Simulation summary

Calculations on the reaction Ru(acac)3* + O* → Ru(CH3C(O)CHC(CH2)O)(acac)2* + OH* on Ru(10-15) (acac: acetylacetonate) with harmonic transition-state theory on optB88-vdW//rev-vdW-DF2 (remark: the same calculation in rev-vdW-DF2 missed its lab check on barriers) yield a log₁₀(k1/s⁻¹), forward step, per site with θ = 1 for each adsorbed reactant, T = 200 °C of -1.5, a log₁₀(k1/s⁻¹), forward step, per site with θ = 1 for each adsorbed reactant, T = 300 °C of 0.7, a log₁₀(k1/s⁻¹), forward step, per site with θ = 1 for each adsorbed reactant, T = 400 °C of 2.2 and a log10 of the backward rate constant in site⁻¹ s⁻¹ at 300 °C and unit coverages of -2.4.

With harmonic transition-state theory on optB88-vdW//rev-vdW-DF2, we obtain for the CH₃OH + Cl → CH₃O + HCl reaction with all species adsorbed on Mo(110) (remark: the same calculation in rev-vdW-DF2 missed its lab check on barriers; probably too high; no saddle, and the path may rise further) a log₁₀(k1/s⁻¹), forward step, per site with θ = 1 for each adsorbed reactant, T = 200 °C of 1.5, a log₁₀(k1/s⁻¹), forward step, per site with θ = 1 for each adsorbed reactant, T = 300 °C of 3.7, a log₁₀(k1/s⁻¹), forward step, per site with θ = 1 for each adsorbed reactant, T = 400 °C of 5.2 and a log10 of the backward rate constant in site⁻¹ s⁻¹ at 300 °C and unit coverages of 9.7.